First-principles data

Calculations on a Cl atom (bonded to Zr) of intact adsorbed ZrCl4 on β-Si3N4(0001) with 6.0 NH2 and 6.0 NH per nm² (coverage 0.67 per nm²) with r2SCAN ΔSCF on r2SCAN+rVV10 geometries (remark: not checked against measurements) yield an initial-state part of the Cl 2p3/2 shift (relative to Cl bonded to Zr in gaseous ZrCl4) of -2.14 eV.
With r2SCAN ΔSCF on r2SCAN+rVV10 geometries, we obtain for a Cl atom (bonded to W, and to Al of the surface; one of 4 alike) of intact adsorbed WCl5 on clean NiAl(110) surface (at a coverage of 1.08/nm²) (remark: not checked against measurements) an initial-state part of the Cl 2p3/2 shift (relative to Cl bonded to H in gaseous HCl, after adding the adsorbate-free surface's work function) of 0.16 eV.
With r2SCAN ΔSCF on r2SCAN+rVV10 geometries, we obtain for a Cl atom (bonded to Mo; one of 2 alike) of intact adsorbed MoO2Cl2 on F/Si(100)-(2×1) (1 ML, one F per dimer atom) (at a coverage of 0.85/nm²) (remark: not checked against measurements; a bond of the surface opens) an initial-state part of the Cl 2p3/2 shift (relative to Cl bonded to Mo in gaseous MoO2Cl2) of 0.10 eV.
With r2SCAN ΔSCF on r2SCAN+rVV10 geometries, we obtain for a Cl atom (in ClMoO2; bonded to Mo) of the adsorbed product of the step MoO2Cl2 → MoO2Cl* + Cl* on bare InP(110) (coverage 0.68 per nm²) (remark: not checked against measurements; the product may have lower forms) an initial-state part of the Cl 2p3/2 shift (relative to Cl bonded to Mo in gaseous MoO2Cl2) of -0.09 eV.
With r2SCAN ΔSCF on r2SCAN+rVV10 geometries, we obtain for a Cl atom (bonded to Ta) of intact adsorbed TaCl5 on clean TiN(100) surface (at a coverage of 0.86/nm²) (remark: not checked against measurements) an initial-state part of the Cl 2p3/2 shift (relative to Cl bonded to Ta in gaseous TaCl5, 2.27 Å from its heavy neighbour, after adding the adsorbate-free surface's work function) of -3.76 eV.
With r2SCAN ΔSCF on r2SCAN+rVV10 geometries, we obtain for a Cl atom (bonded to Si) of intact adsorbed SiHCl3 on bare RuAl(110) (coverage 1.00 per nm²) (remark: not checked against measurements; at best metastable, as a reacted form is lower) an initial-state part of the Cl 2p3/2 shift (relative to Cl bonded to Si in gaseous SiHCl3, after adding the adsorbate-free surface's work function) of 0.82 eV.
Calculations on a Cl atom (bonded to Mo) of intact adsorbed MoOCl4 on adsorbate-free Ir(111) (at a coverage of 0.98/nm²) with r2SCAN ΔSCF on r2SCAN+rVV10 geometries (remark: not checked against measurements; partly dissociated, with a bond stretched by over 18%; at best metastable, as a reacted form is lower) yield an initial-state part of the Cl 2p3/2 shift (relative to Cl bonded to Mo in gaseous MoOCl4, after adding the adsorbate-free surface's work function) of -0.55 eV.
With r2SCAN ΔSCF on r2SCAN+rVV10 geometries, we obtain for a Cl atom (in Cl3Hf; bonded to Hf) of the adsorbed product of the step HfCl4 → HfCl3* + Cl* on bare hexagonal La2O3(0001) (coverage 0.83 per nm²) (remark: not checked against measurements; the product may have lower forms) an initial-state part of the Cl 2p3/2 shift (relative to Cl bonded to Hf in gaseous HfCl4) of -2.50 eV.
Calculations on a Cl atom (in Cl2HMoO; bonded to Mo; one of 2 alike) of reacted MoO2Cl2 (split into Cl2HMoO (with H from the slab, on Ge) and O (on Si)) on Si0.5Ge0.5(100)-(2×1), with one H on each dimer atom (coverage 0.82 per nm²) with r2SCAN ΔSCF on r2SCAN+rVV10 geometries (remark: not checked against measurements; one random arrangement of the alloy; other products may be lower) yield an initial-state part of the Cl 2p3/2 shift (relative to Cl bonded to Mo in gaseous MoO2Cl2) of -0.69 eV.
Calculations on a Cl atom (bonded to Si; one of 2 alike) of intact adsorbed Si(nPr)Cl3 on Ru(0001) with one hcp-bound O atom per four top-layer Ru atoms (2×2 periodicity) (at a coverage of 0.99/nm²) with r2SCAN ΔSCF on r2SCAN+rVV10 geometries (remark: not checked against measurements; at best metastable, as a reacted form is lower) yield an initial-state part of the Cl 2p3/2 shift (relative to Cl bonded to Si in gaseous Si(nPr)Cl3, after adding the adsorbate-free surface's work function) of 0.83 eV.
Calculations on a Cl atom (bonded to Si) of intact adsorbed SiHCl3 on TiSi$_2$(001) (Strukturbericht C54, clean surface) (at a coverage of 0.64/nm²) with r2SCAN ΔSCF on r2SCAN+rVV10 geometries (remark: not checked against measurements; the thin slab distorts; the surface is metastable, as it has a lower form; at best metastable, as a reacted form is lower) yield an initial-state part of the Cl 2p3/2 shift (relative to Cl bonded to Si in gaseous SiHCl3, after adding the adsorbate-free surface's work function) of 0.52 eV.
With r2SCAN ΔSCF on r2SCAN+rVV10 geometries, we obtain for a Cl atom (bonded to Mo) of intact adsorbed MoO2Cl2 on clean AlN(10$\bar{1}$0) surface (at a coverage of 1.08/nm²) (remark: not checked against measurements; partly dissociated, with a bond stretched by over 18%; at best metastable, as a reacted form is lower) an initial-state part of the Cl 2p3/2 shift (relative to Cl bonded to Mo in gaseous MoO2Cl2) of -0.90 eV.
Calculations on a Cl atom (bonded to O of the surface) of reacted Cl2 (split into Cl (on O) and Cl (on Al)) on pristine α-Al$_2$O$_3$(0001) (at a coverage of 0.73/nm²) with r2SCAN ΔSCF on r2SCAN+rVV10 geometries (remark: not checked against measurements; other products may be lower) yield an initial-state part of the Cl 2p3/2 shift (relative to Cl bonded to Cl in gaseous Cl2) of -0.45 eV.
Calculations on a Cl atom (bonded to Ta) of intact adsorbed TaCl5 on adsorbate-free Rh(111) (at a coverage of 1.01/nm²) with r2SCAN ΔSCF on r2SCAN+rVV10 geometries (remark: not checked against measurements) yield an initial-state part of the Cl 2p3/2 shift (relative to Cl bonded to Ta in gaseous TaCl5, 2.27 Å from its heavy neighbour, after adding the adsorbate-free surface's work function) of -1.40 eV.
Calculations on a Cl atom (in ClIn; bonded to In) of reacted InCl3 (split into ClIn (on Cu) and 2 × Cl (on Cu)) on adsorbate-free Cu(111) (at a coverage of 1.14/nm²) with r2SCAN ΔSCF on r2SCAN+rVV10 geometries (remark: not checked against measurements; other products may be lower) yield an initial-state part of the Cl 2p3/2 shift (relative to Cl bonded to In in gaseous InCl3, after adding the adsorbate-free surface's work function) of -0.78 eV.